First-principles data

PBEsol (partly with r²SCAN force constants) + T-matrix and Boltzmann transport predicts that substitutional S in Si (neutral, 1e20 defects/cm³) (remark: the same calculation in r2SCAN missed its lab check; rough, as its electronic state depends on the k-points; the force constants are rough; sensitive to a small gap between the defect's levels) has a lattice thermal conductivity at 300 K (with only the defect's mass change) of 130 W/(m K) and a lattice thermal conductivity at 300 K (with only the defect's force-constant change) of 56.3 W/(m K). HSE06 (partly with r²SCAN force constants) + T-matrix and Boltzmann transport predicts that a Co substitutional on Zn in GaInZnO<sub>4</sub> [R3m, no. 160] (ordered model, neutral, 3 unpaired electrons, 1e20 defects/cm³, averaged over directions) (remark: the same calculation in r2SCAN missed its lab check; leaves out scattering by the defect's spin or reorientation; the real, disordered material conducts heat much less well) has a lattice thermal conductivity at 300 K (free paths limited by boundaries to 20 nm) of 5.82 W/(m K), a lattice thermal conductivity at 300 K (free paths limited by boundaries to 100 nm) of 10.6 W/(m K) and a lattice thermal conductivity at 300 K (free paths limited by boundaries to 1000 nm) of 17.7 W/(m K).